An O atom (bonded to 1 Ga and 2 Zn; 2.77 Å from the defect) at interstitial H (charge -1; as a hydroxyl; nearest metals Ga at 2.2 Å, In at 2.5 Å, Zn at 2.6 Å, Ga at 2.7 Å and Ga at 2.8 Å) in a-InGaZnO$_{4}$ cooled at a rate of 3 × 10¹² K/s was studied in r²SCAN (remark: such values missed their lab check; a learned potential made the glass; it may ionize in a larger cell; metals trap two of the electrons, and in HSE06 such forms are almost never as stable as charge +1; includes a lasting rearrangement of the glass), where its quadrupole coupling C_Q of ¹⁷O equals 4.40 MHz and its field-gradient asymmetry η equals 0.11.